{"formula": "reaction Ru(CH3C(O)CC(CH3)O)(acac)* → Ru(acac)* + CH3C(O)CC(CH3)O* on Al-terminated RuAl(100)", "case": "acac: acetylacetonate", "xc": "harmonic transition-state theory on r²SCAN+rVV10//rev-vdW-DF2", "remark": "the same calculation in rev-vdW-DF2 missed its lab check on barriers", "decadic logarithm of the forward rate coefficient in s⁻¹ at 200 °C": -0.9, "decadic logarithm of the forward rate coefficient in s⁻¹ at 300 °C": 1.7, "decadic logarithm of the forward rate coefficient in s⁻¹ at 400 °C": 3.5, "lg(k_rev/s⁻¹) at 300 °C, site-normalised, unit coverages": 6.7}
{"formula": "reaction Al(C₂H₅)₃* → Al(C₂H₅)₂* + C₂H₅* on Al/Rh-terminated RhAl(110) precovered with 4.0 C₂H₅ per nm²", "case": "surface cell area 1.01 nm²", "xc": "harmonic transition-state theory on r²SCAN+rVV10//rev-vdW-DF2", "remark": "the same calculation in rev-vdW-DF2 missed its lab check on clean surfaces' barriers; it may split as it lands; the barrier may be too high, as the path starts above the reactants' lowest state; the layer rearranges into a higher form than its reference, and a lower one may exist; the saddle is mainly another motion than the bond's breaking; may be too fast, as any rise to the separated fragments isn't counted", "decadic logarithm of the forward rate coefficient in s⁻¹ at 200 °C": 5.5, "decadic logarithm of the forward rate coefficient in s⁻¹ at 300 °C": 6.7, "decadic logarithm of the forward rate coefficient in s⁻¹ at 400 °C": 7.5}
{"formula": "dissociation of adsorbed Ti(CH₃)Cl₃ into adsorbed TiCl₃ and CH₃ on Al-terminated Al₃Ti(110) with 17.1 preadsorbed H atoms per nm²", "case": "surface cell area 1.4 nm²", "xc": "harmonic transition-state theory on r²SCAN+rVV10//rev-vdW-DF2", "remark": "the same calculation in rev-vdW-DF2 missed its lab check on clean surfaces' barriers; the saddle has no imaginary mode on a rigid slab; the layer rearranges into a higher form than its reference, and a lower one may exist; the search may have missed a lower arrangement of the layer; may be too fast, as any rise to the separated fragments isn't counted", "decadic logarithm of the forward rate coefficient in s⁻¹ at 200 °C": 11.7, "decadic logarithm of the forward rate coefficient in s⁻¹ at 300 °C": 11.7, "decadic logarithm of the forward rate coefficient in s⁻¹ at 400 °C": 11.8}
{"formula": "CH₃CH₂OH* → CH₃CH₂O* + H* on Rh(111) precovered with 1.3 hfac nm⁻²", "case": "1.57 nm² cell, hfac: hexafluoroacetylacetonate", "xc": "harmonic transition-state theory on RPBE//rev-vdW-DF2", "decadic logarithm of the forward rate coefficient in s⁻¹ at 200 °C": 2.1, "decadic logarithm of the forward rate coefficient in s⁻¹ at 300 °C": 4.0, "decadic logarithm of the forward rate coefficient in s⁻¹ at 400 °C": 5.3, "lg(k_rev/s⁻¹) at 300 °C, site-normalised, unit coverages": 3.5}
{"formula": "surface reaction CHCHCCHCCH_ads → CHCHCCHCC_ads + H_ads on single-crystal Ir(100)", "xc": "harmonic transition-state theory on optB88-vdW//rev-vdW-DF2", "remark": "the same calculation in rev-vdW-DF2 missed its lab check on barriers", "decadic logarithm of the forward rate coefficient in s⁻¹ at 200 °C": 3.9, "decadic logarithm of the forward rate coefficient in s⁻¹ at 300 °C": 5.5, "decadic logarithm of the forward rate coefficient in s⁻¹ at 400 °C": 6.7, "lg(k_rev/s⁻¹) at 300 °C, site-normalised, unit coverages": 6.4}
{"formula": "reaction Ni(CH3CH(CH2)CH3)Cl* → NiCl* + CH3CH(CH2)CH3* on Al-terminated Ni2Al3(10-11)", "xc": "harmonic transition-state theory on optB88-vdW//rev-vdW-DF2", "remark": "the same calculation in rev-vdW-DF2 missed its lab check on barriers", "decadic logarithm of the forward rate coefficient in s⁻¹ at 200 °C": 10.4, "decadic logarithm of the forward rate coefficient in s⁻¹ at 300 °C": 10.8, "decadic logarithm of the forward rate coefficient in s⁻¹ at 400 °C": 11.1, "lg(k_rev/s⁻¹) at 300 °C, site-normalised, unit coverages": 7.8}
{"formula": "surface reaction SiH₂(CH₃)₂_ads → SiH(CH₃)₂_ads + H_ads on single-crystal Ni(111)", "xc": "harmonic transition-state theory on r²SCAN+rVV10//rev-vdW-DF2", "remark": "the same calculation in rev-vdW-DF2 missed its lab check on barriers; it probably has a faster way to split; no saddle was found on the path", "decadic logarithm of the forward rate coefficient in s⁻¹ at 200 °C": 13.0, "decadic logarithm of the forward rate coefficient in s⁻¹ at 300 °C": 13.1, "decadic logarithm of the forward rate coefficient in s⁻¹ at 400 °C": 13.1, "lg(k_rev/s⁻¹) at 300 °C, site-normalised, unit coverages": -2.4, "log10 of the reactive uptake coefficient per gas-surface collision at T = 300 °C": 0.0}
{"formula": "reaction Cu(hfac)(vtms)* + H* → Cu(vtms)* + Hhfac* on Al-terminated θ-CuAl2(001) precovered with 13.7 H per nm²", "case": "1.83 nm² cell, Hhfac: hexafluoroacetylacetone (enol), hfac: hexafluoroacetylacetonate, vtms: vinyltrimethylsilane, SiC5H12", "xc": "harmonic transition-state theory on RPBE//rev-vdW-DF2", "remark": "the surface itself rearranges; the layer rearranges into a higher form than its reference, and a lower one may exist; it may split as it lands; may include a further rebuilding of the surface; may be too fast, as any rise to the separated fragments isn't counted", "log₁₀(k1/s⁻¹), forward step, per site with θ = 1 for each adsorbed reactant, T = 200 °C": -6.2, "log₁₀(k1/s⁻¹), forward step, per site with θ = 1 for each adsorbed reactant, T = 300 °C": -2.7, "log₁₀(k1/s⁻¹), forward step, per site with θ = 1 for each adsorbed reactant, T = 400 °C": -0.2}